DFT results

tin monosulfide (Cmc2_1), two-dimensional structure, 3 layers
functional: HISS
computed minimum direct band gap: 2.110 eV
lab value: bulk SnS (orthorhombic, Pnma): smallest direct gap 1.3 eV (approximate)

Mo1 S3 Se5 W3 (P3m1)
functional: PBE0
computed largest gap near EF: 1.638 eV
computed HOMO-LUMO gap: 1.638 eV

Ba3Rh2O7 (I4/mmm)
functional: r2SCAN meta-GGA
cell length a: 4.011 angstrom
cell length c: 21.38 angstrom

ditantalum silicide (I4/mcm), Cd substituting for Si, 1 in 8
functional: GGA-PBEsol
substitution energy E_sub: 3.61 eV

Ba3 Ge4(010) slab (Immm), 5.0 Å film
functional: optB88-vdW
remark: doubtful: it includes the strain energy of another functional's geometry
specific surface energy: 0.78 J/m2

TaCuZn2 (P4/mmm), (110) surface, 3.9 Å film
functional: HSE06 hybrid DFT
remark: doubtful
work function: 4.13 eV

Cr5 W4 (I4/mmm), neutral O interstitial, 27-atom cell, Cr-rich
functional: TM
remark: doubtful: it includes the strain energy of another functional's geometry
energy of formation: 1.51 eV

Heusler MnCo2Si (Fm-3m), Au substituting for Si, 12.5% Au
functional: GGA-PBEsol
cell length a: 5.585 angstrom
mean distance between the dopant and its 8 nearest neighbours: 2.549 angstrom
relative variation of the volume per atom: 1.382 %